Simulation summary

At the r²SCAN-D4//ωB97X-D3(BJ) level, the gas-phase conversion of Ir(CH2CHCH2)(CO)3 to Ir(SiH3)(CO)3 via silylation by Si2H6 with release of SiH3CH2CHCH2 (remark: not checked against measurements) shows a reaction enthalpy at 298 K of -15.0 kJ/mol.

According to CCSD(T)//PBE0-D3(BJ), the gas-phase reaction GeEt4 + HF → GeEt3F + C2H6 has a reaction enthalpy at 298 K of -88.1 kJ/mol.

According to PBE0-D3(BJ), the gas-phase reaction TiCpCl3 → TiCl3 + Cp (remark: not checked against measurements) has a reaction enthalpy at 298 K of 301.6 kJ/mol and a reaction entropy at 298 K and 1 bar of 191 J/(mol K).

According to r²SCAN-D4//ωB97X-D3(BJ), the gas-phase protolysis Pt(acac)2 + HCl → Pt(acac)Cl + Hacac (Hacac: acetylacetone (enol), acac: acetylacetonate) (remark: the same calculation in ωB97M-V missed its lab check on transition metals' reaction enthalpies) has a reaction enthalpy at 298 K of 129.0 kJ/mol.

According to PW6B95-D3(BJ)//ωB97X-D3(BJ), the gas-phase reaction WCl5 + Si(NH2)3 → WCl4 + SiCl(NH2)3 (second reactant: a molecular model of a K centre, which is a threefold Si with an unpaired electron; surface modeled: silicon nitride) (remark: not checked against measurements; the pair has a much lower bound form, so the molecule may stay on the site instead; strong spin-orbit coupling is left out) has a reaction enthalpy at 298 K of -234.2 kJ/mol.

At the PW6B95-D3(BJ)//ωB97X-D3(BJ) level, the gas-phase oxidative addition of Si2H6 to Pt(PF3)3 to form Pt(SiH3)2(PF3)3 (remark: the same calculation in ωB97M-V missed its lab check on transition metals' reaction enthalpies; the path may end in a higher isomer of the product) shows a reaction enthalpy at 298 K of -79.6 kJ/mol.

At the r²SCAN-D4//PBE0-D3(BJ) level, the gas-phase reaction SiH3Cl + NH3 → SiH2Cl(NH2) + H2 shows a reaction enthalpy at 298 K of -57.4 kJ/mol.

At the PBE0-D3(BJ)//ωB97X-D3(BJ) level, the gas-phase oxidative addition Pt(CH3)2 + CH3OH → PtH(CH3O)(CH3)2 (remark: the same calculation in ωB97M-V missed its lab check on transition metals' reaction enthalpies) shows a reaction enthalpy at 298 K of -2.2 kJ/mol.

According to PBE0-D3(BJ)//ωB97X-D3(BJ), the gas-phase silylation Rh(hfac)(CO)2 + SiH4 → Rh(SiH3)(CO)2 + Hhfac (Hhfac: hexafluoroacetylacetone (enol), hfac: hexafluoroacetylacetonate) (remark: not checked against measurements) has a reaction enthalpy at 298 K of 101.1 kJ/mol.

At the ωB97M(2)//PBE0-D3(BJ) level, the gas-phase reaction ZrBr4 + HF → ZrFBr3 + HBr (remark: not checked against measurements) shows a reaction enthalpy at 298 K of -18.0 kJ/mol.

At the CCSD(T)//ωB97X-D3(BJ) level, ScBr3 + SiCl2 → Sc(SiBrCl2)Br2 (insertion, gas phase) (remark: the same calculation in ωB97M-V missed its lab check on transition metals' reaction enthalpies; the bond is only partly broken in the product) shows a reaction enthalpy at 298 K of -91.8 kJ/mol.

At the ωB97M-V//ωB97X-D3(BJ) level, the gas-phase reaction HfCp2Cl2 + Si(OH)(CH3)(OSiH3)2 → Hf(OSi(CH3)(OSiH3)2)CpCl2 + CpH (second reactant: a molecular model of a silanol beside a methyl; surface modeled: a low-k organosilicate) (remark: not checked against measurements) shows a reaction enthalpy at 298 K of -25.4 kJ/mol, a Gibbs energy of reaction at 100 °C and 1 bar of -20.6 kJ/mol, a Gibbs energy of reaction at 200 °C and 1 bar of -18.4 kJ/mol, a Gibbs energy of reaction at 300 °C and 1 bar of -15.9 kJ/mol and a Gibbs energy of reaction at 400 °C and 1 bar of -13.2 kJ/mol.

According to PBE0-D3(BJ), the gas-phase reaction Rh(hfac)(chd) + H2 → RhH(chd) + Hhfac (chd: 1,3-cyclohexadiene, hfac: hexafluoroacetylacetonato) (remark: not checked against measurements) has a reaction enthalpy at 298 K of 191.5 kJ/mol and a reaction entropy at 298 K and 1 bar of 85 J/(mol K).

At the r²SCAN-D4//ωB97X-D3(BJ) level, the gas-phase reaction HfI4 + Si(OCH3)(OSiH3)3 → Hf(CH3O)I3 + SiI(OSiH3)3 (second reactant: a molecular model of a methoxy group; surface modeled: silica) (remark: not checked against measurements) shows a reaction enthalpy at 298 K of 15.3 kJ/mol.

According to PW6B95-D3(BJ)//ωB97X-D3(BJ), the vapor-phase conversion of Al(CH3)2Cl and AlH3 into AlH(CH3)2 and AlH2Cl by exchange of ligands (remark: not checked against measurements) has a reaction enthalpy at 298 K of 9.0 kJ/mol.

At the PW6B95-D3(BJ)//ωB97X-D3(BJ) level, the gas-phase oxidative addition Rh(Me-amd)(CO)2 + H2 → RhH2(Me-amd)(CO)2 (Me-amd: N,N'-dimethylacetamidinate) (remark: the same calculation in ωB97M-V missed its lab check on transition metals' reaction enthalpies) shows a reaction enthalpy at 298 K of 45.2 kJ/mol.

At the ωB97M(2)//PBE0-D3(BJ) level, the gas-phase reaction AlH(CH3)F → Al(CH3)F + H (remark: not checked against measurements) shows a reaction enthalpy at 298 K of 355.5 kJ/mol.

At the CCSD(T)//ωB97X-D3(BJ) level, the gas-phase conversion of ScCl3 to Sc(SiHCl2)Cl2 via silylation by SiH2Cl2 with release of HCl (remark: not checked against measurements) shows a reaction enthalpy at 298 K of 152.1 kJ/mol.

At the r²SCAN+rVV10//PBE0-D3(BJ) level, the gas-phase reaction SiF3CH3 → SiF2CH2 + HF (remark: not checked against measurements) shows a reaction enthalpy at 298 K of 442.4 kJ/mol.

At the r²SCAN+rVV10//PBE0-D3(BJ) level, the gas-phase reaction CH3CH(CH3)NCHCHNC(CH2)CH3 → CH3CHNCHCHNC(CH2)CH3 + CH3 shows a reaction enthalpy at 298 K of 247.1 kJ/mol.

According to PW6B95-D3(BJ)//ωB97X-D3(BJ), the gas-phase reaction MoF6 + HCl → MoClF5 + HF (remark: the same calculation in ωB97M-V missed its lab check on transition metals' reaction enthalpies) has a reaction enthalpy at 298 K of 24.0 kJ/mol.

According to ωB97M-V//PBE0-D3(BJ), the gas-phase reaction SnEt4 + HF → SnEt3F + C2H6 (remark: not checked against measurements) has a reaction enthalpy at 298 K of -103.8 kJ/mol, a Gibbs energy of reaction at 298 K and 1 bar of -109 kJ/mol, a Gibbs energy of reaction at 500 K and 1 bar of -113 kJ/mol and a Gibbs energy of reaction at 700 K and 1 bar of -117 kJ/mol.

At the r²SCAN-D4//ωB97X-D3(BJ) level, the gas-phase reaction SiCl(CH3)3 + cyclo[OSiH2OSiH2OSiH2OSiH2] → Si(CH3)3(OSiH2OSiH2OSiH2OSiH2Cl) (second reactant: a molecular model of a siloxane ring of four Si; surface modeled: silica) (remark: not checked against measurements) shows a reaction enthalpy at 298 K of -6.7 kJ/mol.

According to ωB97M-V//ωB97X-D3(BJ), the gas-phase reaction MoOF4 + cyclo[OSiH2OSiH2OSiH2OSiH2] → MoO(OSiH2OSiH2OSiH2OSiH2F)F3 (second reactant: a molecular model of a siloxane ring of four Si; surface modeled: silica) (remark: not checked against measurements; the new group bends back onto the metal, which a surface may not allow) has a reaction enthalpy at 298 K of -72.9 kJ/mol, a Gibbs energy of reaction at 100 °C and 1 bar of -5.2 kJ/mol, a Gibbs energy of reaction at 200 °C and 1 bar of 12.6 kJ/mol, a Gibbs energy of reaction at 300 °C and 1 bar of 30.0 kJ/mol and a Gibbs energy of reaction at 400 °C and 1 bar of 47.2 kJ/mol.